Computed values

[PBEsol] Cd4TeSe2S (space group Pm): mh* (harmonic average over directions) = 0.160 m₀, enthalpy of mixing ΔH_mix from the P3m1 end members Cd2SeS and Cd2TeSe = 2.516 meV per atom
[r2SCAN] BaHfSn2O7 (space group C2) (remark: doubtful): mh* (harmonic average over directions) = 3.966 m₀